Computed values

| compound | symmetry | system | method | result |
|---|---|---|---|---|
| rhombohedral Sn₄As₃ | R3̄m | (101̄1) facet, film thickness 10.6 Å | DFT (PBEsol) | average nearest-neighbor distance 2.745 Å; height difference between the highest and lowest nuclei in the film 9.841 Å; smallest interatomic separation 2.695 Å |
| monoclinic MgCdZnO₃ | Cm | - | DFT (PBEsol) | lattice parameter a 11.08 Å; unit cell dimension b 3.317 Å; c 4.714 Å |
| orthorhombic CaMg₃H₈ | Immm | neutral vacancy on the Mg sublattice (VMg) (site 2 of 2), 24-atom host supercell | optB86b-vdW | computed widest gap in the density of states around EF 1.849 eV; computed highest occupied to lowest unoccupied eigenvalue gap 1.849 eV |
| monoclinic Si₂GeN₄ | P2₁/m | C substituting for N (CN) (site 2 of 4), 1 in every 16 substituted | DFT (PBEsol) | computed widest gap in the density of states around EF 2.507 eV; computed highest occupied to lowest unoccupied eigenvalue gap 0.462 eV |